{"formula": "zincblende aluminum monophosphide", "xc": "PET-OMAD-S (machine-learned potential)", "mean lattice thermal conductivity at 300 K [W/(m K)]": 83.30, "mean lattice thermal conductivity at 300 K with a single isotope of each element [W/(m K)]": 83.30, "experiment": "thermal conductivity = 90 W/(m K) (zincblende, 298 K)"}
{"formula": "Li2TiN2", "sg": "P-3m1, no. 164", "case": "uniaxial strain ∥ [1-100]: +2.4%", "xc": "r²SCAN", "volume [Å³ per atom]": 8.9}
{"formula": "YScO3", "sg": "P63/mmc", "xc": "SCAN+rVV10", "energy relative to the Pnma structure [meV/atom]": 31.51}
{"formula": "Co2CrTe4", "sg": "P-42m, no. 111", "xc": "rVV10+SOC", "remark": "not the ground state", "density of states within about 0.2 eV of the Fermi level [states/eV per atom]": 0.835, "largest spin moment on one atom [μB]": 0.836, "largest orbital moment on one atom, in size [μB]": 0.078}